We ran PBEsol ΔSCF on r²SCAN+rVV10 geometries on an O atom (in CH3O3S; bonded to S, and to Ti of the surface; one of 2 alike) of reacted MeSO3H (split into CH3O3S (on Ti) and H (on O)) on (001)-oriented anatase TiO₂ after surface hydroxylation (4.7 × 10¹⁴ terminal OH groups/cm²) (coverage 0.78 per nm²) (remark: its lab check passed, but had no case like this; the real surface's full reconstruction is left out; other products may be lower) and found that its core-level O 1s binding energy (from the vacuum level of the adsorbate-free surface, calibrated to one measured line) is 537.67 eV and its core-level O 1s binding-energy shift (relative to the substrate's own line) is 1.98 eV.

We ran HSE06 ΔSCF on r²SCAN+rVV10 geometries on a surface O atom (bonded to 2 H and Hf; donating an H bond to Cl; 0.2 Å above the adsorbate-free surface's top heavy atom) beside reacted HCl (split into Cl (on Hf) and H (on O)) on hydroxylated (-111) surface of monoclinic HfO₂ (2.3 terminal OH/nm², 2.3 bridging OH/nm², 2.3 H₂O/nm²) (coverage 0.76 per nm²) (remark: its lab check passed, but had no case like this; other products may be lower) and found that its core-level O 1s binding energy (from the vacuum level of the adsorbate-free surface, calibrated to one measured line) is 538.59 eV and its core-level O 1s binding-energy shift (relative to the substrate's own line) is 3.86 eV.

When a surface O atom (bonded to 2 H and 2 La; donating an H bond to O; 0.1 Å above the adsorbate-free surface's top heavy atom) beside reacted SiMe3Cl (split into C3H9Si (on O) and Cl (on La)) on hydroxylated hexagonal La₂O₃(0001) surface at a coverage of 10.0 OH nm⁻² (coverage 0.83 per nm²) is calculated with HSE06 ΔSCF on r²SCAN+rVV10 geometries (remark: its lab check passed, but had no case like this; one of several forms of this termination; the surface is metastable, as it has a lower form; other products may be lower; a little less sure, as it converged slowly), the core-level O 1s binding energy (from the vacuum level of the adsorbate-free surface, calibrated to one measured line) is 536.82 eV.

We ran r²SCAN ΔSCF on r²SCAN+rVV10 geometries on an O atom (bonded to H and C; donating an H bond to O) of intact adsorbed acetylacetone (enol) on Si(111)-2×2 with adatoms plus rest atoms, clean (coverage 0.65 per nm²) (remark: the real surface's full reconstruction is left out; at best metastable, as a reacted form is lower) and found that its core-level O 1s binding energy (from the vacuum level of the adsorbate-free surface, calibrated to one measured line) is 536.84 eV.

When a surface O atom (bonded to H and Al, and to Nb of the adsorbate; donating an H bond to O; 0.8 Å above the adsorbate-free surface's top heavy atom) beside intact adsorbed NbCl5 on hydroxylated α-Al2O3(0001), with 15.3 bridging OH per nm² (coverage 0.73 per nm²) is calculated with HSE06 ΔSCF on r²SCAN+rVV10 geometries (remark: its lab check passed, but had no case like this; a bond of the surface opens), the core-level O 1s binding energy (from the vacuum level of the adsorbate-free surface, calibrated to one measured line) is 535.72 eV and the core-level O 1s binding-energy shift (relative to the substrate's own line) is 1.56 eV.

When a surface O atom (bonded to H and Zr, and to Zr of the adsorbate; 0.2 Å above the adsorbate-free surface's top heavy atom) beside the adsorbed product of the step (O)2Zr(NEtMe)2* + H2O → (O)2Zr(NEtMe)(OH)* + HNEtMe (earlier: Zr(NEtMe)4 binds at O-H and loses NEtMe as HNEtMe, then the grafted group loses NEtMe as HNEtMe to another O-H) on surface-hydroxylated m-ZrO₂(-111) (4.5 OH_br/nm²) (coverage 0.75 per nm²) is calculated with PBEsol ΔSCF on r²SCAN+rVV10 geometries (remark: its lab check passed, but had no case like this; the product may have lower forms), the core-level O 1s binding energy (from the vacuum level of the adsorbate-free surface, calibrated to one measured line) is 536.13 eV and the core-level O 1s binding-energy shift (relative to the substrate's own line) is 1.30 eV.

When a surface O atom (bonded to 2 H and Al; donating an H bond to Cl, donating an H bond to O; level with the adsorbate-free surface's top heavy atom) beside intact adsorbed SiCl4 on (3OH + H₂O)/AlN(0001) with one adsorbate on each top-layer Al (coverage 1.00 per nm²) is calculated with HSE06 ΔSCF on r²SCAN+rVV10 geometries (remark: its lab check passed, but had no case like this; the slab has an unscreened polarization field; the surface is metastable, as it has a lower form; partly dissociated, with a bond stretched by over 18%; the slab's own field lowers the top's lines by roughly 0.55 eV against the substrate's; a bond of the surface opens), the core-level O 1s binding energy (from the vacuum level of the adsorbate-free surface, calibrated to one measured line) is 537.87 eV.

We ran r²SCAN ΔSCF on r²SCAN+rVV10 geometries on a surface O atom (bonded to Si, and to Si of the adsorbate; accepting an H bond from O; 0.2 Å above the adsorbate-free surface's top heavy atom) beside the adsorbed product of the step O-H* + Si2Cl6 → O-Si(SiCl3)Cl2* + HCl (SiCl3 = trichlorosilyl) on α-quartz SiO2(0001) with 9.7 geminal silanols per nm² (coverage 0.70 per nm²) (remark: its lab check passed, but had no case like this; the product may have lower forms) and found that its core-level O 1s binding energy (from the vacuum level of the adsorbate-free surface, calibrated to one measured line) is 538.27 eV, its core-level O 1s binding-energy shift (relative to the substrate's own line) is 0.26 eV, its initial-state part of the O 1s shift (relative to the substrate's own line) is 0.54 eV and its final-state (screening) part of the O 1s shift (relative to the substrate's own line) is -0.28 eV.

We ran r²SCAN ΔSCF on r²SCAN+rVV10 geometries on an O atom (bonded to C and Ti) of intact adsorbed Ti(OiPr)4 on pristine copper (111) substrate (coverage 0.67 per nm²) (remark: its lab check passed, but had no case like this; the hole is probably overscreened in this small cell; a charge-transfer final state, so the main line may lie higher) and found that its core-level O 1s binding energy (from the Fermi level, calibrated to one measured line) is 532.37 eV.

We ran PBEsol ΔSCF on r²SCAN+rVV10 geometries on a surface O atom (bonded to H and 3 Y; 0.6 Å below the adsorbate-free surface's top heavy atom) beside reacted EtSH (split into C2H5S (on Y) and H (on O)) on hydroxylated bixbyite Y2O3(111), with 3.1 bridging OH per nm² (coverage 0.52 per nm²) (remark: its lab check passed, but had no case like this; other products may be lower) and found that its core-level O 1s binding energy (from the vacuum level of the adsorbate-free surface, calibrated to one measured line) is 535.73 eV and its core-level O 1s binding-energy shift (relative to the substrate's own line) is 2.59 eV.

We ran r²SCAN ΔSCF on r²SCAN+rVV10 geometries on an O atom (in C6H19N3OTa; bonded to H and Ta) of the adsorbed product of the step O-Ta(NMe2)4* + H2O → O-Ta(NMe2)3(OH)* + HNMe2 (earlier: Ta(NMe2)5 binds at O-H and loses NMe2 as HNMe2) on a-InGaZnO₄ (6.9 OH/nm²) (coverage 0.86 per nm²) (remark: its lab check passed, but had no case like this; one small patch, and a learned potential made the glass; the surface is metastable, as it has a lower form; the product may have lower forms) and found that its core-level O 1s binding energy (from the vacuum level of the adsorbate-free surface, calibrated to one measured line) is 536.26 eV, its core-level O 1s binding-energy shift (relative to the substrate's own line) is 1.71 eV, its initial-state part of the O 1s shift (relative to the substrate's own line) is 0.38 eV and its final-state (screening) part of the O 1s shift (relative to the substrate's own line) is 1.33 eV.

We ran r²SCAN ΔSCF on r²SCAN+rVV10 geometries on a surface O atom (bonded to 3 Zn, and to Si of the adsorbate; 0.1 Å above the adsorbate-free surface's top heavy atom) beside the adsorbed product of the step SiH(NMe2)3 → SiH(NMe2)2* + NMe2* on clean (10-10) surface of wurtzite ZnO (coverage 0.75 per nm²) (remark: its lab check passed, but had no case like this; the product may have lower forms) and found that its core-level O 1s binding energy (from the vacuum level of the adsorbate-free surface, calibrated to one measured line) is 536.83 eV, its core-level O 1s binding-energy shift (relative to the substrate's own line) is 1.36 eV, its initial-state part of the O 1s shift (relative to the substrate's own line) is 0.79 eV and its final-state (screening) part of the O 1s shift (relative to the substrate's own line) is 0.57 eV.